Simulation summary

Formula	Space group	Theory	Remark	Result
Ga₃AlP₂Sb₂	P3m1, #156	rVV10	doubtful: it includes the strain energy of another functional's geometry	formation enthalpy -0.2 eV atom⁻¹
1T-HfS₂	-	rVV10	-	cell volume per atom 23 Å3/atom